Calculated properties

r2SCAN predicts that a Cd-for-Hg substitution (Cd_Hg) in AgHg₂GaTe₄ (silver mercury gallium telluride) in I4̄2m (1-in-8 replacement) has a substitution energy of -0.72 eV.

HSE06 predicts that a Hg-for-In substitution (Hg_In) in InGaSb₂ (indium gallium antimonide) in C222 (1-in-8 replacement) (remark: doubtful: it includes the strain energy of another functional's geometry) has a substitution energy of 0.18 eV.

r²SCAN-L predicts that Cd substituting for Ta in 2H-TaS2 in P63/mmc (1 in 8) (remark: doubtful: it includes the strain energy of another functional's geometry) has a substitution energy of 3.85 eV.

PET-OMat-S+D3(BJ) (machine-learned potential) predicts that an Al-for-Zn substitution (Al_Zn) (site 2 of 2) in Cs₂Zn₃S₄ (cesium zinc sulfide) in Ibam (1-in-12 replacement) has a substitution energy of -0.52 eV.

PET-OMat-S (machine-learned potential) predicts that an I-for-Te substitution (I_Te) (site 1 of 2) in Y₆ZnTe₃S₂ in C2/m (1-in-9 replacement) has a substitution energy of 0.92 eV.

optPBE-vdW gives Ga substituting for Si (site 3 of 3) in Y2Ir3Si5 in C2/c (1 in 20) (remark: doubtful: it includes the strain energy of another functional's geometry) a substitution energy of 0.48 eV.

r2SCAN gives I substituting for Se (next to 1 Sb and 2 Y) in K2YSbSe4 in P2/m (1 in 16) (remark: doubtful: the cells may differ in a second way, such as a distortion that only some of them made, so their differences needn't come from the stated change) a substitution energy of 1.11 eV.

BEEF-vdW predicts that a Hf-for-Zr substitution (Hf_Zr) in intermetallic ZrIrPtZn in I4̄m2 (1-in-8 replacement) has a substitution energy of -0.15 eV.